Computed values

## monoclinic CuAgSr₄O₈ (space group C2/m, no. 12)
PBE results
remark: doubtful
density of states within about 0.4 eV of the Fermi energy: 0.354 states/eV per atom

## tetragonal BaNi₂GeSn (space group I4mm, no. 107), +3% uniaxial deformation along [110], cell otherwise fixed
PBE results
density of states within about 0.2 eV of the Fermi energy: 0.649 states/eV per atom
strain energy per atom: 4.001 meV/atom
uniaxial stress (tension positive): 2.072 GPa

## monoclinic GeC₃Si₆ (space group Cm, no. 8), -1% equibiaxial strain in (001)
PBEsol results
unit-cell parameter a: 11.28 Å
unit cell dimension b: 3.300 Å
unit-cell parameter c: 8.469 Å
ρ: 3.303 g/cm^3
average nearest-neighbor distance ⟨d_NN⟩: 1.892 Å
minimum first-shell distance around C: 1.569 Å

## CoTe₂, sheet, under an in-plane biaxial strain of +1%
PBE results
calculated energy gap: 0.00 eV

## trigonal ordered Sn₀.₂Si₀.₈C (space group P3m1, no. 156), -0.8% equibiaxial strain in (0001)
PBE0@PBE results
calculated lowest direct bandgap: 3.837 eV

## orthorhombic W₂MoO₉ (space group Cmmm, no. 65), uniaxially strained by +3% along [001]
PET-OMat-S (machine-learned potential) results
strain energy per atom: 20.44 meV/atom
uniaxial stress (tension positive): 13.46 GPa

## thortveitite-type Mg₂As₂O₇ (space group C2/m, no. 12)
r2SCAN results
lowest zone-center optical phonon frequency (negative if imaginary): -82.72 1/cm

## monoclinic Nb₅TaN₆ (space group C2/m, no. 12), +1% equibiaxial strain in (001)
PBEsol results
V/N: 10.7 A^3/atom